First-principles data

| Formula | Space group | Case | Method | Remark | Result |
|---|---|---|---|---|---|
| amorphous In-Ga-Zn-O (In:Ga:Zn = 4:2:3) | - | H atom (of a hydroxyl; nearest O at 0.971 and 2.35 Å; its O has In at 2.30 Å (which has 6 O), In at 2.33 Å (5 O), In at 2.33 Å (5 O)) at interstitial H (charge -1; as a hydroxyl; nearest metals Zn at 2.5 Å, In at 2.7 Å, In at 2.7 Å, In at 2.9 Å and Ga at 3.1 Å) | HSE06 on r²SCAN geometries | such values missed their lab check, which had only other elements; a learned potential made the glass; it may ionize in a larger cell; metals trap two of the electrons, and in HSE06 such forms are almost never as stable as charge +1 | quadrupole coupling C_Q of ²H 0.287 MHz; field-gradient asymmetry η 0.01 |
| bare Ru(0001) | - | reaction Ru(tmm)(CO)3 → C7H5O3Ru* + H* (by C-H scission; Ru(tmm)(CO)3 = tricarbonyl(trimethylenemethane)ruthenium) at a full inhibitor layer of 2,2,6,6-tetramethyl-3,5-heptanedione (enol) (bound by Hthd → C11H19O2* + ½ H2; 1.9 per nm²), 1.57 nm² cell | rev-vdW-DF2//r²SCAN+rVV10 | not checked against measurements; an unconfirmed saddle; the inhibitors move aside, over an unknown barrier; the top may be a constrained point on the way into the layer | transition-state energy (relative to the separated reactants) 1.98 eV; activation barrier (from the adsorbed state) 2.44 eV; shift of the transition-state energy by the inhibitor (inhibited less uninhibited surface, each at its best site) 5.01 eV |
| CuAl2 | I4/mcm | Re on Cu's site | r²SCAN + defect scattering theory | not checked against measurements | residual resistivity in the dilute limit (averaged over directions) 14.9 μΩ cm per at.%; residual resistivity in the dilute limit (along a) 15.0 μΩ cm per at.%; residual resistivity in the dilute limit (along c) 14.6 μΩ cm per at.% |
| atomic Cl adsorbed on TiN(111), with a full layer of O in the places of the next N | - | adsorbate loading of 1.08 per nm² | vdW-DF2 | an idealized termination; a bond of the surface opens | shortest bond from adsorbate Cl to surface Ti 2.23 Å |
| clean Si(001)-(2×1) | - | reaction GeH4(g) → GeH3* + H* (dissociative adsorption) at neighbouring atoms of two dimers in one row (bare Ge and bare Ge), 2.36 nm² simulation cell | rev-vdW-DF2//r²SCAN+rVV10 | not checked against measurements; a state with two lone dangling bonds may have a lower, spin-polarized form | reaction energy (from the separated reactants to the product) -1.17 eV |
| the gas-phase dissociative electron attachment e⁻ + HfCp(NMe2)2 → Hf(NMe2)2⁻ + Cp | - | - | B2GP-PLYP-D3(BJ)//ωB97X-D3(BJ) | not checked against measurements | thermochemical threshold energy at 0 K 4.37 eV |
| a free-standing (001) film of 2 cation layers cut from tetragonal (P42/nmc) HfO2 | - | indexed on a 3.6 × 3.6 × 5.2 Å cell, in-plane lattice relaxed, with areas as cut, bare, held to its symmetry | r²SCAN+rVV10 | not checked against measurements; keeps its phase only while its symmetry is held | effective coordination number in cation layer 1 (counted from the surface, mean of both faces) 4.9 |
| gaseous RhHF2 | - | name: difluorohydridorhodium | ωB97M-V without VV10//ωB97X-D3(BJ) | not checked against measurements | mean static electronic polarizability 5.20 Å³ |
| naldrettite (Pd2Sb) | - | DFT-r2SCAN optimised structure, a_0 < c_0 < b_0 | r²SCAN + Boltzmann transport with a constant mean free path | this method missed its lab check; the bands' parts of the mean Hall coefficient nearly cancel, so unequal scattering could change even its sign | apparent carrier density from the size of the mean Hall coefficient at 295 K 4.49 ×10²² cm⁻³; Hall mobility at 295 K per nm of mean free path 0.500 cm²/(V s) |
| amorphous InGaZnO4 of low density (4.75 g/cm³) | - | O atom (bonded to 2 In and 1 Ga; 3.16 Å from the defect) at an O vacancy (charge +2; the missing O was bonded to 3 In and 1 Ga; nearest metals In at 2.0 Å, Ga at 2.2 Å, In at 2.4 Å, In at 2.8 Å and Zn at 3.5 Å) | LAK on r²SCAN geometries | such values missed their lab check; a learned potential made the glass | quadrupole coupling C_Q of ¹⁷O 4.03 MHz |
| gaseous InMe2(NEtMe)⁻ | - | doublet, anion of: (ethylmethylamido)dimethylindium | ωB97X-D3(BJ) | - | In-C distance (center to ligand) 2.221 Å; In-N distance 2.154 Å; C-In-C angle 110 degrees; smallest C-In-N angle 103 degrees; largest C-In-N angle 109 degrees |
| tetrahydrofuran adsorbed on hydroxylated α-Al2O3(0001), with 15.3 bridging OH per nm² | - | molecular adsorption, coverage 0.73 nm⁻² | r²SCAN+rVV10 | - | shortest hydrogen bond (O-H···O, from the surface's H to the acceptor) 1.83 Å; largest change in C-C bond length on adsorption 0.018 Å |
| polar orthorhombic (Pca21) HfO2 with Sr on 3.12% of the cation sites and compensating vacancies on 1.56% of the O sites | - | clamped to the polar phase's (001) plane at -3% biaxial strain, in its own lowest orientation, one quasi-random Hf31SrO63 cell | HSE06 on r²SCAN+rVV10 geometries | not checked against measurements | energy relative to the polar Pca21 film -72.3 meV per formula unit |
| pair of neutral B and Pd atoms in vacuum | - | collision: head-on, energy: CM frame, electronic state: lowest found | scalar-relativistic MP2 | not checked against measurements | distance of closest approach (at 3000 eV) 0.245 Å |
| TaN (tantalum nitride) | Fm-3m | tensile axis ∥ [111], all other σ_ij = 0 | PBEsol | in r2SCAN the structure is unstable, or nearly so, even before it's strained | true tensile stress (at 45% tensile strain) 101.7 GPa; true tensile stress (at 47.5% tensile strain) 103.6 GPa; true tensile stress (at 50% tensile strain) 104.5 GPa; true tensile stress (at 52.5% tensile strain) 104.7 GPa; true tensile stress (at 55% tensile strain) 104.2 GPa; true tensile stress (at 57.5% tensile strain) 103.0 GPa |
| the gas-phase reaction POCl3 → POCl2 + Cl | - | - | ωB97M-V//PBE0-D3(BJ) | - | bond dissociation enthalpy at 298 K 363.1 kJ/mol; Gibbs energy of reaction at 298 K and 1 bar 317 kJ/mol; Gibbs energy of reaction at 500 K and 1 bar 286 kJ/mol; Gibbs energy of reaction at 700 K and 1 bar 255 kJ/mol |
| rutile TiO2 with 2 Al_Ti and 1 V_O per 8-f.u. cell | - | coherent (110) epitaxy on MoO2, most stable of the configurations tested, P1, ideal rutile setting with a ≤ b, single-domain state at 0 K, strain held fixed | LDA | the same calculation in r2SCAN+rVV10 missed its lab check; the cell is polar, so this may be a frozen ferroelectric's response; undoped rutile TiO2 comes out much too soft | mean static permittivity 49.1; static permittivity normal to the film 58.3; static permittivity along a 42.7; static permittivity along b 44.7; static permittivity along c 59.8 |
| amorphous In-Ga-Zn-O (In:Ga:Zn = 3:1:1) | - | In atom (with a share of the trapped electrons; neighbours O at 2.10, 2.16, 2.16, 2.18 and 2.52 Å; nearest metal Ga at 3.19 Å; 2.14 Å from the defect) at an O vacancy (charge 0; the missing O was bonded to 3 In and 1 Ga; nearest metals In at 2.1 Å, In at 2.1 Å, Ga at 2.2 Å, In at 2.4 Å and In at 2.6 Å) | HSE06 ΔSCF on r²SCAN geometries | not checked against measurements; a learned potential made the glass; it may ionize in a larger cell | core-level In 3d binding-energy shift (relative to its element's mean in the defect-free film) -0.51 eV |
| diamond cubic Si | Fd-3m | Pd on Si's site, charge 0 | r2SCAN | such values missed their lab check; the ground state's spin is unsure; one k-point can split like atoms by about 0.3 eV; the frozen core may make Si's shifts 10 to 20% too large | initial-state Si 2p binding-energy shift from the perfect crystal (one atom 3.7 Å from the defect's centre, the lower in value of 2 sorts there) -0.10 eV; initial-state Si 2p binding-energy shift from the perfect crystal (one atom 3.7 Å from the defect's centre, the higher in value of 2 sorts there) 0.02 eV; initial-state Si 2p binding-energy shift from the perfect crystal (mean over 2 atoms 3.8 Å from the defect's centre) 0.07 eV; initial-state Si 2p binding-energy shift from the perfect crystal (one atom 3.9 Å from the defect's centre) 0.06 eV; initial-state Si 2p binding-energy shift from the perfect crystal (mean over 2 atoms 4.0 Å from the defect's centre, the 3rd highest in value of 3 sorts there) -0.22 eV; initial-state Si 2p binding-energy shift from the perfect crystal (one atom 4.0 Å from the defect's centre, the 2nd highest in value of 3 sorts there) -0.08 eV |
| TiSi2 (titanium disilicide) | Fddd | P_i diffusion, PH3 and H2 both at 1 bar, dilute solution assumed and compound formation excluded, fastest-direction component, along [100] with a the short axis and c the long axis, host Si pushed off its site and replaced by P in the equilibrium geometry | r²SCAN + harmonic transition-state theory | not checked against measurements; a lower, broken-up form of the interstitial isn't counted; one saddle of the network is mostly a move of host atoms, with an assumed prefactor; an unconverged hop may be higher | log10 of the permeability in atoms/(m s) (100 °C) -9.4; log10 of the permeability in atoms/(m s) (400 °C) 4.7; log10 of the permeability in atoms/(m s) (800 °C) 11.3 |
| amorphous In-Ga-Zn oxide (In:Ga:Zn = 3:1:2) | - | 13 O atoms (those within 4 Å of the defect) at an O vacancy (charge +2; the missing O was bonded to 1 In, 1 Ga and 2 Zn; nearest metals Zn at 2.3 Å, In at 2.7 Å, Zn at 2.7 Å, Ga at 2.9 Å and Ga at 3.3 Å) | r2SCAN | not checked against measurements; a learned potential made the glass; without the cell's charged background, about 0.2 eV higher per unit of positive charge | mean initial-state O 1s binding-energy shift (relative to the same atoms without the defect) 0.06 eV |
| pair of neutral Rh and Tl atoms in vacuum | - | lowest of the calculated electronic states | scalar-relativistic r²SCAN | - | highest occupied orbital energy (0.9 Å apart) -5.67 eV; highest occupied orbital energy (1 Å apart) -5.27 eV; highest occupied orbital energy (1.1 Å apart) -5.36 eV; highest occupied orbital energy (1.2 Å apart) -4.85 eV; highest occupied orbital energy (1.3 Å apart) -4.44 eV; highest occupied orbital energy (1.4 Å apart) -4.21 eV |
| (01-12) InF3 surface | - | ligand transfer F* + AlCl(CH3)2 → CH3* + AlFCl(CH3), which hands CH3 to a top In atom (originally bonded to 6 F), in-plane supercell area: 1.17 nm2 | r²SCAN+rVV10 | not checked against measurements | adsorption energy before reaction (negative if bound) -2.19 eV; reaction energy (from the separated reactants to the separated products) -0.32 eV; reaction energy (from the separated reactants to the adsorbed products, before desorption) -2.17 eV; desorption energy of the gaseous product 1.84 eV |
| Al3V (vanadium trialuminide) | I4/mmm | Al-rich by 0.2 at.%, D0_22 phase | PBEsol + dilute-defect thermodynamics | the same calculation in r2SCAN missed its lab check on diffusion in compounds; a lower path may exist; uses lower magnetic states in which it wasn't relaxed | effective activation energy at 300 °C of diffusion by the divacancy, formation plus migration (in the basal plane) 4.12 eV |